Simulation summary

r2SCAN meta-GGA gives ScNiSb2 (P4/nmm, #129) an unscreened Drude plasma frequency ħω_p of 4.43 eV, a minimum unscreened plasma energy over polarizations of 2.92 eV, a lowest-energy plasmon of 16.12 eV, a −ε1/ε2 at 633 nm of 0.23, a fraction of incident sunlight absorbed by an opaque specimen of 37 % and a luminous transmittance of a 10 nm thick film of 25 %.
r2SCAN meta-GGA predicts that Ca2Zn4Ge3Si (P-4m2) has an unscreened Drude plasma frequency ħω_p of 4.96 eV, a minimum unscreened plasma energy over polarizations of 1.67 eV, a lowest-energy plasmon of 14.13 eV, a fraction of incident sunlight absorbed by an opaque specimen of 45 %, a luminous transmittance of a 10 nm thick film of 19 % and a bandwidth of hyperbolic dispersion of 0.54 eV.
r2SCAN meta-GGA gives LaCoRuP2 (I-4m2) an unscreened Drude plasma frequency ħω_p of 3.80 eV, a minimum unscreened plasma energy over polarizations of 3.65 eV, a lowest-energy plasmon of 8.25 eV, a fraction of incident sunlight absorbed by an opaque specimen of 47 %, a luminous transmittance of a 10 nm thick film of 24 % and a bandwidth of hyperbolic dispersion of 0.00 eV.
r2SCAN meta-GGA gives Ti3RuCu2 (P4/mmm) an unscreened Drude plasma frequency ħω_p of 3.70 eV, a minimum unscreened plasma energy over polarizations of 2.57 eV, a lowest-energy plasmon of 14.12 eV, a fraction of incident sunlight absorbed by an opaque specimen of 46 %, a luminous transmittance of a 10 nm thick film of 25 % and a bandwidth of hyperbolic dispersion of 0.00 eV.
r2SCAN meta-GGA gives YSc2Pd4Al (R-3m, #166) an unscreened Drude plasma frequency ħω_p of 3.62 eV, a lowest-energy plasmon of 11.97 eV, a −ε1/ε2 at 633 nm of 0.54, a fraction of incident sunlight absorbed by an opaque specimen of 40 %, a luminous transmittance of a 10 nm thick film of 42 % and a bandwidth of hyperbolic dispersion of 0.00 eV.
r2SCAN meta-GGA gives Sr5LaIn6 (Cmmm, #65) an unscreened Drude plasma frequency ħω_p of 4.21 eV, a minimum unscreened plasma energy over polarizations of 4.05 eV, a lowest-energy plasmon of 10.11 eV, a −ε1/ε2 at 633 nm of 0.45, a fraction of incident sunlight absorbed by an opaque specimen of 36 % and a luminous transmittance of a 10 nm thick film of 29 %.
r2SCAN meta-GGA gives K2GdIrO6 (Fm-3m, #225) an unscreened Drude plasma frequency ħω_p of 1.92 eV, a lowest-energy plasmon of 0.72 eV, an above-plasmon transparency window width of 0.34 eV, a fraction of incident sunlight absorbed by an opaque specimen of 71 %, a luminous transmittance of a 10 nm thick film of 45 % and a ⟨ε2^inter⟩ (800–2500 nm) of 2.1.
r2SCAN meta-GGA predicts that RuTa3S6 (P6322, #182) has an unscreened Drude plasma frequency ħω_p of 1.89 eV, a minimum unscreened plasma energy over polarizations of 1.44 eV, a lowest-energy plasmon of 22.51 eV, a fraction of incident sunlight absorbed by an opaque specimen of 60 %, a luminous transmittance of a 10 nm thick film of 41 % and a bandwidth of hyperbolic dispersion of 0.00 eV.
r2SCAN meta-GGA predicts that Ti6FeZn (I4/mmm, #139) has an unscreened Drude plasma frequency ħω_p of 3.05 eV, a minimum unscreened plasma energy over polarizations of 2.28 eV, a lowest-energy plasmon of 16.55 eV, a −ε1/ε2 at 633 nm of 0.03, a fraction of incident sunlight absorbed by an opaque specimen of 40 % and a luminous transmittance of a 10 nm thick film of 22 %.
r2SCAN meta-GGA gives TiNbCu2Sn4 (P4mm, #99) an unscreened Drude plasma frequency ħω_p of 2.41 eV, a minimum unscreened plasma energy over polarizations of 1.77 eV, a lowest-energy plasmon of 15.46 eV, a fraction of incident sunlight absorbed by an opaque specimen of 44 %, a luminous transmittance of a 10 nm thick film of 16 % and a bandwidth of hyperbolic dispersion of 0.00 eV.
r2SCAN meta-GGA predicts that CaCo2B6 (Immm) has an unscreened Drude plasma frequency ħω_p of 1.84 eV, a minimum unscreened plasma energy over polarizations of 1.44 eV, a lowest-energy plasmon of 20.65 eV, a −ε1/ε2 at 633 nm of 0.03, a fraction of incident sunlight absorbed by an opaque specimen of 49 % and a luminous transmittance of a 10 nm thick film of 35 %.
r2SCAN meta-GGA predicts that TiAgZn2 (Fm-3m, #225) has an unscreened Drude plasma frequency ħω_p of 2.77 eV, a lowest-energy plasmon of 12.66 eV, a fraction of incident sunlight absorbed by an opaque specimen of 49 %, a luminous transmittance of a 10 nm thick film of 30 % and a ⟨ε2^inter⟩ (800–2500 nm) of 30.
r2SCAN meta-GGA gives Ag2Zn8Al (C2/m, #12) an unscreened Drude plasma frequency ħω_p of 8.00 eV, a minimum unscreened plasma energy over polarizations of 6.66 eV, a lowest-energy plasmon of 11.37 eV, a −ε1/ε2 at 633 nm of 2.0, a fraction of incident sunlight absorbed by an opaque specimen of 15 % and a luminous transmittance of a 10 nm thick film of 18 %.
r2SCAN meta-GGA predicts that Zr4In2BN (P-3m1) has an unscreened Drude plasma frequency ħω_p of 3.33 eV, a minimum unscreened plasma energy over polarizations of 2.03 eV, a lowest-energy plasmon of 7.23 eV, a fraction of incident sunlight absorbed by an opaque specimen of 46 %, a luminous transmittance of a 10 nm thick film of 26 % and a bandwidth of hyperbolic dispersion of 0.00 eV.
r2SCAN meta-GGA gives Sr2Ir5Si4 (Fmmm, #69) an unscreened Drude plasma frequency ħω_p of 4.16 eV, a minimum unscreened plasma energy over polarizations of 2.05 eV, a lowest-energy plasmon of 17.40 eV, a −ε1/ε2 at 633 nm of 0.13, a fraction of incident sunlight absorbed by an opaque specimen of 46 % and a luminous transmittance of a 10 nm thick film of 38 %.
r2SCAN meta-GGA gives Zr7Bi (Fm-3m, #225) an unscreened Drude plasma frequency ħω_p of 4.51 eV, a lowest-energy plasmon of 16.07 eV, a −ε1/ε2 at 633 nm of 0.05, a fraction of incident sunlight absorbed by an opaque specimen of 38 %, a luminous transmittance of a 10 nm thick film of 22 % and a ⟨ε2^inter⟩ (800–2500 nm) of 42.
r2SCAN meta-GGA gives Ba2Au5Ga4 (Fmmm) an unscreened Drude plasma frequency ħω_p of 4.43 eV, a minimum unscreened plasma energy over polarizations of 3.38 eV, a lowest-energy plasmon of 9.45 eV, a −ε1/ε2 at 633 nm of 0.46, a fraction of incident sunlight absorbed by an opaque specimen of 36 % and a luminous transmittance of a 10 nm thick film of 29 %.
r2SCAN meta-GGA gives MgPd2Zn3 (C2/c, #15) an unscreened Drude plasma frequency ħω_p of 5.77 eV, a minimum unscreened plasma energy over polarizations of 5.12 eV, a lowest-energy plasmon of 11.47 eV, a −ε1/ε2 at 633 nm of 0.97, a fraction of incident sunlight absorbed by an opaque specimen of 30 % and a luminous transmittance of a 10 nm thick film of 37 %.
r2SCAN meta-GGA predicts that ScVB4 (P6/mmm, #191) has an unscreened Drude plasma frequency ħω_p of 3.86 eV, a minimum unscreened plasma energy over polarizations of 2.85 eV, a lowest-energy plasmon of 22.33 eV, a −ε1/ε2 at 633 nm of 0.02, a fraction of incident sunlight absorbed by an opaque specimen of 43 % and a luminous transmittance of a 10 nm thick film of 22 %.
r2SCAN meta-GGA predicts that Cu2Ag2Au7 (Imm2, #44) has an unscreened Drude plasma frequency ħω_p of 6.77 eV, a minimum unscreened plasma energy over polarizations of 6.60 eV, a −ε1/ε2 at 633 nm of 1.5, a fraction of incident sunlight absorbed by an opaque specimen of 22 %, a luminous transmittance of a 10 nm thick film of 42 % and a bandwidth of hyperbolic dispersion of 0.00 eV.
r2SCAN meta-GGA predicts that Cu3Ag2Au4 (C2/m) has an unscreened Drude plasma frequency ħω_p of 7.92 eV, a minimum unscreened plasma energy over polarizations of 7.69 eV, a −ε1/ε2 at 633 nm of 2.0, a fraction of incident sunlight absorbed by an opaque specimen of 20 %, a luminous transmittance of a 10 nm thick film of 47 % and a bandwidth of hyperbolic dispersion of 0.00 eV.
r2SCAN meta-GGA gives CaCo2Si2N (I4/mmm, #139) an unscreened Drude plasma frequency ħω_p of 3.27 eV, a minimum unscreened plasma energy over polarizations of 2.89 eV, a lowest-energy plasmon of 17.65 eV, a fraction of incident sunlight absorbed by an opaque specimen of 57 %, a luminous transmittance of a 10 nm thick film of 37 % and a bandwidth of hyperbolic dispersion of 0.00 eV.
r2SCAN meta-GGA gives Hf3RuZn2 (P4/mmm, #123) an unscreened Drude plasma frequency ħω_p of 2.29 eV, a minimum unscreened plasma energy over polarizations of 2.14 eV, a lowest-energy plasmon of 15.11 eV, a fraction of incident sunlight absorbed by an opaque specimen of 45 %, a luminous transmittance of a 10 nm thick film of 18 % and a bandwidth of hyperbolic dispersion of 0.00 eV.
r2SCAN meta-GGA gives SrAgSn2 (Cmcm) an unscreened Drude plasma frequency ħω_p of 4.17 eV, a minimum unscreened plasma energy over polarizations of 3.44 eV, a lowest-energy plasmon of 11.54 eV, a fraction of incident sunlight absorbed by an opaque specimen of 44 %, a luminous transmittance of a 10 nm thick film of 25 % and a bandwidth of hyperbolic dispersion of 0.00 eV.